Simulation summary

the aqueous cleavage of the Ge-Si bond of GeH(SiH3)2-SiH3 (a cluster model of SiGe) by NH2O⁻, 3 further explicit waters, etchant at 1 mol/L, direct path with no adduct | ωB97M-V/SMD//B3LYP-D4 (remark: this method missed its lab check; no saddle was found, so a constrained structure stands in for it) | Ge–O-forming, Ge–Si-breaking TS1 electronic energy relative to separated reactants 57.0 kJ mol⁻¹
Si–N bond hydrolysis of the Si₃N₄ cluster model Si(NH2)3–N(SiH3)2 in water, assisted by CH₃COOH, with 3 extra explicit water molecules and 1 M etchant, via an associative route | ωB97M-V/SMD//B3LYP-D4 (remark: this method missed its lab check; no saddle was found, so a constrained structure stands in for it) | electronic energy of the Si–O bond-forming first transition state with respect to the separated reactants -48.0 kJ mol⁻¹
oxidation of the Ge–Si bond in GeH(SiH3)2-SiH3 (a cluster model of SiGe) by aqueous H2O2 in the presence of HF, stepwise oxidation by 1 molar preassociated etchant with 3 added explicit waters | ωB97M-V/SMD//B3LYP-D4 (remark: this method missed its lab check; no saddle was found, so a constrained structure stands in for it) | TS1 electronic energy relative to infinitely separated reactants (Si-O bond forming, H transferring) 54.6 kJ mol⁻¹
OH⁻-induced splitting of In(OH)2(H2O)-PH2 (InP model cluster) at its In–P bond under aqueous conditions, with 3 extra water molecules treated explicitly, 1 mol L⁻¹ etchant, via hydrolysis | ωB97M-V/SMD//B3LYP-D4 (remark: this method missed its lab check; includes the metal's uptake of water; the metal may hold too few waters) | electronic energy of the first transition state relative to the separated reactants (In-P breaks) -11.0 kJ/mol | electronic energy of the intermediate relative to the separated reactants (with the bond broken and no new group other than water on the metal) -18.0 kJ/mol
Si–Br bond cleavage by F⁻ in Si(SiH3)3–Br (a cluster model of halogen-etched silicon) in aqueous solution, with 2 extra explicit water molecules and 1 M etchant, via an associative route | ωB97M-V/SMD//B3LYP-D4 (remark: this method missed its lab check; no saddle was found, so a constrained structure stands in for it) | electronic energy of the Si–F bond-forming first transition state with respect to the separated reactants -29.9 kJ mol⁻¹ | relative electronic energy of TS2 (Si-Br scission, separated reactants as zero) -112.9 kJ mol⁻¹
neutral aqueous hydrolysis of GeH2(SiH3)–SiH3 (a cluster mimicking SiGe) at the Ge–Si bond, in neat water with 6 additional explicit waters, direct route without adduct formation | ωB97M-V/SMD//B3LYP-D4 (remark: this method missed its lab check; no saddle was found, so a constrained structure stands in for it) | electronic energy of the first transition state relative to the separated reactants (Ge-O forms, Ge-Si breaks and 2 H transfers) 144.8 kJ/mol
oxidative attack of HO2⁻ on the Si–Si bond of the Si(SiH3)F2–SiH3 cluster model of Si in water, stepwise oxidation mechanism, 4 additional explicit waters, etchant concentration 1 mol/L | ωB97M-V/SMD//B3LYP-D4 (remark: this method missed its lab check; no saddle was found, so a constrained structure stands in for it) | electronic energy of the Si–O bond-forming first transition state with respect to the separated reactants -29.1 kJ mol⁻¹